Simulation summary

At the PBEsol level, GaAl$_{4}$PSb$_{4}$ (space group R3m) shows an E$_{f}$ of -0.16 eV per atom.